Computed values

With transition-state theory on optB88-vdW//r²SCAN+rVV10, we obtain for the reaction Mo(cht)(CO)3 → Mo(cht)(CO)2* + CO (Mo(cht)(CO)3 = tricarbonyl(cycloheptatriene)molybdenum) on AlN(0001) with a mixed 3:1 NH$_2$:NH$_3$ termination, one group on every top Al atom (1.00 nm² supercell, gas pressure 10 Pa) (remark: not checked against measurements; the polar slab has an unscreened field) an E$_a$,des of the gaseous product at 250 °C (Arrhenius) of 0.18 eV and a log10[k$_{des}$(product) (s⁻¹)] at 250 °C of 11.9.
With transition-state theory on optB88-vdW//r²SCAN+rVV10, we obtain for the reaction O-H* + Zr(NMe2)4 → O-Zr(NMe2)3* + HNMe2 (Zr(NMe2)4 = tetrakis(dimethylamido)zirconium) at a full inhibitor layer of (dimethylamino)trimethylsilane (bound by SiMe3(NMe2) + H* → SiC3H9* + C2H7N; 3.0 per nm²), less one molecule per cell, on hydroxylated m-ZrO$_2$($\bar{1}$11) surface (4.5 bridging OH/nm²) (1.33 nm² supercell, gas pressure 10 Pa) (remark: not checked against measurements; with estimated vibrations) an E$_a$,des of the gaseous product at 250 °C (Arrhenius) of 0.63 eV and a log10[k$_{des}$(product) (s⁻¹)] at 250 °C of 12.8.
With transition-state theory on optB88-vdW//r²SCAN+rVV10, we obtain for the reaction [C2H3O2]* + MoOF4 → F* + [C2H3O2]MoOF3 at a full inhibitor layer of acetic acid (bound by AcOH + OH* → C2H3O2* + H2O; 3.4 per nm²) on non-crystalline SiO$_2$ with 4.1 surface OH groups per square nanometer (1.45 nm² supercell, gas pressure 10 Pa) (remark: not checked against measurements; one patch of a glass that a learned potential made; the slab has a lower form; with estimated vibrations) an E$_a$,des of the gaseous product at 400 °C (Arrhenius) of 1.13 eV and a log10[k$_{des}$(product) (s⁻¹)] at 400 °C of 10.8.
Calculations on the reaction OH* + Hhfac → hfac* + H2O (Hhfac = hexafluoroacetylacetone (enol)) on non-crystalline HfO$_2$ with 6.7 surface OH groups per square nanometer (1.19 nm² supercell, gas pressure 10 Pa) with transition-state theory on ωB97M-V//r²SCAN+rVV10 (remark: not checked against measurements; one patch of a glass that a learned potential made; other bonds change too; with estimated vibrations) yield an E$_a$,des of the gaseous product at 250 °C (Arrhenius) of 1.75 eV and a log10[k$_{des}$(product) (s⁻¹)] at 250 °C of -1.7.
With transition-state theory on rev-vdW-DF2//r²SCAN+rVV10, we obtain for the reaction O-H* + HfCl4 → O-HfCl3* + HCl on non-crystalline Ta$_2$O$_5$ with 4.7 surface OH groups per square nanometer (1.27 nm² supercell, gas pressure 10 Pa) (remark: not checked against measurements; one patch of a glass that a learned potential made; other bonds change too; the slab has a lower form; with estimated vibrations) an E$_a$,des of the gaseous product at 250 °C (Arrhenius) of 0.28 eV and a log10[k$_{des}$(product) (s⁻¹)] at 250 °C of 12.8.
Calculations on the reaction C5H9O2* + H2O → tBuCOOH + OH* at a full inhibitor layer of pivalic acid (bound by tBuCOOH + NH2* → C5H9O2* + NH3; 3.4 per nm²) on amorphous Si$_3$N$_4$, surface groups: 4.3 NH$_2$/nm² + 4.3 NH/nm² (1.16 nm² supercell, gas pressure 10 Pa) with transition-state theory on ωB97M-V//r²SCAN+rVV10 (remark: r2SCAN+rVV10 missed its lab check on layers' densities and losses; its edge-sharing tetrahedra may be unusually reactive; one patch of a glass that a learned potential made; the slab has a lower form) yield an E$_a$,des of the gaseous product at 250 °C (Arrhenius) of 0.92 eV and a log10[k$_{des}$(product) (s⁻¹)] at 250 °C of 8.8.
With transition-state theory on optB88-vdW//r²SCAN+rVV10, we obtain for the reaction O-H* + HfCl4 → O-HfCl3* + HCl at a full inhibitor layer of 3-hexyne (bound by hexyne + H* → C6H11*; 2.7 per nm²), less one molecule per cell, on amorphous TiO2 with 4.1 OH per nm² (1.46 nm² cell, gas at 10 Pa) (remark: not checked against measurements; one patch of a glass that a learned potential made; the separated products may be too high; with estimated vibrations) an E$_a$,des of the gaseous product at 250 °C (Arrhenius) of 0.56 eV and a log10[k$_{des}$(product) (s⁻¹)] at 250 °C of 10.4.
Calculations on the reaction MoCl4* + H2 → MoHCl3* + HCl on wurtzite CoO(0001) with 5.7 bridging OH per nm² (a model of cobalt's native oxide), carrying the product of MoCl5 → MoCl4* + Cl* (1.40 nm² supercell, gas pressure 10 Pa) with transition-state theory on HSE06-D3(BJ)//r²SCAN+rVV10 (remark: not checked against measurements; other bonds change too; the precursor's own reaction is doubtful) yield an E$_a$,des of the gaseous product at 250 °C (Arrhenius) of 0.99 eV and a log10[k$_{des}$(product) (s⁻¹)] at 250 °C of 6.1.
Calculations on the reaction Mo(cht)(CO)3 → Mo(cht)(CO)2* + CO (Mo(cht)(CO)3 = tricarbonyl(cycloheptatriene)molybdenum) at a full inhibitor layer of (dimethylamino)trimethylsilane (bound by SiMe3(NMe2) + H* → SiC3H9* + C2H7N; 2.7 per nm²), less one molecule per cell, on non-crystalline Al$_2$O$_3$ with 7.2 surface OH groups per square nanometer (1.11 nm² supercell, gas pressure 10 Pa) with transition-state theory on r²SCAN+rVV10 (remark: not checked against measurements; one patch of a glass that a learned potential made; the slab has a lower form; with estimated vibrations) yield an E$_a$,des of the gaseous product at 250 °C (Arrhenius) of 0.20 eV, a log10 of the frequency factor for desorption of the gaseous product in s⁻¹ at 250 °C of 14.4 and a log10[k$_{des}$(product) (s⁻¹)] at 250 °C of 12.4.
Calculations on the reaction O-H* + Hf(OtBu)4 → O-Hf(OtBu)3* + tBuOH (Hf(OtBu)4 = tetrakis(tert-butoxo)hafnium) on native oxide of tungsten, modeled as amorphous WO$_3$ with 4.1 OH per nm² (1.46 nm² supercell, gas pressure 10 Pa) with transition-state theory on rev-vdW-DF2//r²SCAN+rVV10 (remark: not checked against measurements; an upper limit; one patch of a glass that a learned potential made) yield an E$_a$,des of the gaseous product at 250 °C (Arrhenius) of 1.09 eV and a log10[k$_{des}$(product) (s⁻¹)] at 250 °C of 8.4.
With transition-state theory on rev-vdW-DF2//r²SCAN+rVV10, we obtain for the reaction F* + BuSH → SBu* + HF (BuSH = butanethiol) on F/TiN(111) (1 ML, adsorbed at the next-layer N sites) (0.93 nm² supercell, gas pressure 10 Pa) (remark: not checked against measurements) an E$_a$,des of the gaseous product at 250 °C (Arrhenius) of 0.21 eV and a log10[k$_{des}$(product) (s⁻¹)] at 250 °C of 12.7.
Calculations on the reaction OH* + aniline → NHPh* + H2O on OH-terminated wurtzite ZnO(0001) with a bridging hydroxyl density of 5.6 nm⁻² (1.08 nm² supercell, gas pressure 10 Pa) with transition-state theory on rev-vdW-DF2//r²SCAN+rVV10 (remark: not checked against measurements; the polar slab has an unscreened field) yield an E$_a$,des of the gaseous product at 250 °C (Arrhenius) of 0.87 eV and a log10[k$_{des}$(product) (s⁻¹)] at 250 °C of 8.1.
Calculations on the reaction Si-H* + Hf(MeCp)2Me2 → Si-Hf(MeCp)2Me* + CH4 (Hf(MeCp)2Me2 = dimethylbis(methylcyclopentadienyl)hafnium) on silicon (100) surface, 2×1 dimer reconstruction, with one hydrogen atom on each dimer atom (1.18 nm² supercell, gas pressure 10 Pa) with transition-state theory on ωB97M-V//r²SCAN+rVV10 (remark: not checked against measurements) yield an E$_a$,des of the gaseous product at 250 °C (Arrhenius) of 0.11 eV and a log10[k$_{des}$(product) (s⁻¹)] at 250 °C of 11.4.
With transition-state theory on r²SCAN+rVV10, we obtain for the reaction CHO2* → H* + CO2 at a full inhibitor layer of HCOOH (bound by HCOOH → CHO2* + ½ H2; 7.2 per nm²) on bare molybdenum(110) (cell footprint 1.54 nm²) (remark: this method missed its lab check on layers' densities and losses) an E$_a$,des of the gaseous product at 250 °C (Arrhenius) of 1.29 eV, a log10 of the frequency factor for desorption of the gaseous product in s⁻¹ at 250 °C of 17.0 and a log10[k$_{des}$(product) (s⁻¹)] at 250 °C of 4.5.
Calculations on the reaction [C2H5O]* + Ru(dmbd)(CO)3 → [C2H5O]Ru(dmbd)(CO)2* + CO (Ru(dmbd)(CO)3 = tricarbonyl(2,3-dimethylbutadiene)ruthenium) at a full inhibitor layer of ethanol (bound by EtOH → C2H5O* + ½ H2; 5.7 per nm²), less one molecule per cell, on bare Ru(0001) (1.57 nm² cell, gas at 10 Pa) with transition-state theory on rev-vdW-DF2//r²SCAN+rVV10 (remark: not checked against measurements; with estimated vibrations) yield an E$_a$,des of the gaseous product at 250 °C (Arrhenius) of 1.12 eV and a log10[k$_{des}$(product) (s⁻¹)] at 250 °C of 4.2.